First-principles data

Crystal	Symmetry	System	Method	Remark	Result	experimental value
ScLiGe	P63mc	-	r2SCAN meta-GGA	-	D(E) averaged from about 0.2 eV below to about 0.2 eV above EF 0.191 states/eV per atom	-
A15 Mo3Ga	Pm-3n	-	BLYP	-	D(E) averaged from about 0.2 eV below to about 0.2 eV above EF 0.517 states/eV per atom	-
Ta-Co-Ni compound Ta2CoNi	Pmmm	using the W2CoNi cell parameters	r2SCAN meta-GGA	-	D(E) averaged from about 0.2 eV below to about 0.2 eV above EF 0.778 states/eV per atom; avg. Fermi velocity vF 4.588 10⁵ m/s; Drude plasma energy ħω_p averaged over directions 6.572 eV; orientation-averaged ρλ product 6.415 10⁻¹⁶ Ω m²	-
θ-Al2Cu	I4/mcm	under 3 GPa pressure	RPBE	-	D(E) averaged from about 0.2 eV below to about 0.2 eV above EF 0.329 states/eV per atom	-
nickel monoaluminide (NiAl)	P4/mmm	using the NiZn cell parameters	WC	-	D(E) averaged from about 0.2 eV below to about 0.2 eV above EF 0.508 states/eV per atom; avg. Fermi velocity vF 5.935 10⁵ m/s; largest local spin magnetic moment μ_spin 0.000 Bohr magnetons	-
Mg-Li-In compound MgLi2In	Fm-3m	using the MgAg2In cell parameters	r2SCAN meta-GGA	-	D(E) averaged from about 0.2 eV below to about 0.2 eV above EF 0.283 states/eV per atom; avg. Fermi velocity vF 10.68 10⁵ m/s	-
hcp lanthanum	P63/mmc	-	revTPSS	-	D(E) averaged from about 0.2 eV below to about 0.2 eV above EF 1.860 states/eV per atom	-
Heusler HfPd2Al	Fm-3m	under 4 GPa pressure	DFT-LDA	-	D(E) averaged from about 0.2 eV below to about 0.2 eV above EF 0.576 states/eV per atom; avg. Fermi velocity vF 4.635 10⁵ m/s	-
GeIn	Pm-3m	-	r2SCAN meta-GGA	-	D(E) averaged from about 0.2 eV below to about 0.2 eV above EF 0.478 states/eV per atom; avg. Fermi velocity vF 12.92 10⁵ m/s; Drude plasma energy ħω_p averaged over directions 10.90 eV; orientation-averaged ρλ product 6.068 10⁻¹⁶ Ω m²	-
ordered Mo0.5W0.5N	P-6m2	-	WC	-	D(E) averaged from about 0.2 eV below to about 0.2 eV above EF 0.515 states/eV per atom; avg. Fermi velocity vF 6.368 10⁵ m/s	-
Ru-Cu-Ti compound RuCuTi2	P4/mmm	using the RuCuAl2 cell parameters	DFT (PBEsol)	-	D(E) averaged from about 0.2 eV below to about 0.2 eV above EF 0.882 states/eV per atom; avg. Fermi velocity vF 2.793 10⁵ m/s	-
Cu-Ni-Al compound CuNiAl3	P3m1	-	LDA (VWN)	-	D(E) averaged from about 0.2 eV below to about 0.2 eV above EF 0.197 states/eV per atom	-
GaAlNP	Pmm2	-	rSCAN	doubtful	D(E) averaged from about 0.2 eV below to about 0.2 eV above EF 0.015 states/eV per atom	-
omega-phase titanium	-	strained +0.75% in shear between [11-20] and [0001]	DFT (PBE)	-	D(E) averaged from about 0.2 eV below to about 0.2 eV above EF 0.971 states/eV per atom; avg. Fermi velocity vF 2.150 10⁵ m/s; strain energy per atom 0.168 meV atom⁻¹; shear stress τ 0.408 GPa	-
Cu3Au-type Pd3Pb	-	-	DFT (PBEsol)	-	D(E) averaged from about 0.2 eV below to about 0.2 eV above EF 0.326 states/eV per atom; avg. Fermi velocity vF 2.217 10⁵ m/s; Voigt–Reuss–Hill shear modulus 55.01 GPa; Hill-averaged Young's modulus 148.1 GPa; elastic stiffness constant C11 212.0 GPa; elastic stiffness constant C12 133.9 GPa	-
platinum (Pt)	Fm-3m	strained +2.4% in shear between [110] and [001]	rev-vdW-DF2	-	D(E) averaged from about 0.2 eV below to about 0.2 eV above EF 1.828 states/eV per atom; avg. Fermi velocity vF 4.133 10⁵ m/s; Drude plasma energy ħω_p averaged over directions 8.597 eV; orientation-averaged ρλ product 3.647 10⁻¹⁶ Ω m²; strain energy per atom 1.869 meV atom⁻¹; shear stress τ 1.729 GPa	unstrained Pt (fcc, Fm-3m): plasma energy = 5.15 eV (optical)
Na	Im-3m	at 4 GPa	DFT-LDA	-	D(E) averaged from about 0.2 eV below to about 0.2 eV above EF 0.373 states/eV per atom; avg. Fermi velocity vF 11.60 10⁵ m/s; Voigt–Reuss–Hill shear modulus 5.05 GPa; Hill-averaged Young's modulus 14.12 GPa; elastic stiffness constant C11 24.63 GPa; elastic stiffness constant C12 21.84 GPa	Na (Im-3m) at ambient pressure: shear modulus = 2.53 GPa; Na (bcc, Im-3m) at ambient pressure: Young's modulus = 6.8 GPa (298 K); Na (cubic, Im-3m) at ambient pressure: C11 = 7.39 GPa (single crystal, 299 K), C12 = 6.22 GPa (single crystal, 299 K)
Au-Ag-Sn compound Au2AgSn	P-6m2	-	AM05	-	D(E) averaged from about 0.2 eV below to about 0.2 eV above EF 0.492 states/eV per atom; avg. Fermi velocity vF 7.718 10⁵ m/s	-
Ta-Co compound TaCo3	Pm-3m	using the TaIr3 cell parameters	DFT (PBEsol)	-	D(E) averaged from about 0.2 eV below to about 0.2 eV above EF 1.091 states/eV per atom; avg. Fermi velocity vF 1.942 10⁵ m/s; spin polarization near EF -89.24 %; largest local spin magnetic moment μ_spin 0.809 Bohr magnetons	-
hcp rhenium	-	(0001) biaxial strain, ε = +2.4%	r2SCAN meta-GGA	-	D(E) averaged from about 0.2 eV below to about 0.2 eV above EF 0.884 states/eV per atom; avg. Fermi velocity vF 4.539 10⁵ m/s; strain energy per atom 36.69 meV atom⁻¹; average in-plane stress (tensile positive) 15.72 GPa	-
Ta	Im-3m	-	DFT (PBE)	-	D(E) averaged from about 0.2 eV below to about 0.2 eV above EF 1.352 states/eV per atom; avg. Fermi velocity vF 5.868 10⁵ m/s	-
Al-Ag compound AlAg	P4/nmm	using the TiAg cell parameters	DFT (PBEsol)	-	D(E) averaged from about 0.2 eV below to about 0.2 eV above EF 0.392 states/eV per atom; avg. Fermi velocity vF 8.901 10⁵ m/s	-
Ta-Co compound Ta2Co	I4/mcm	using the Ta2Si cell parameters	DFT (PBE)	-	D(E) averaged from about 0.2 eV below to about 0.2 eV above EF 0.950 states/eV per atom	-
Sr-Zn compound SrZn5	P6/mmm	-	DFT (PBEsol)	-	D(E) averaged from about 0.2 eV below to about 0.2 eV above EF 0.396 states/eV per atom; Voigt–Reuss–Hill shear modulus 36.73 GPa; Hill-averaged Young's modulus 92.84 GPa; elastic stiffness constant C11 97.03 GPa; elastic stiffness constant C12 46.02 GPa; elastic stiffness constant C13 41.67 GPa	-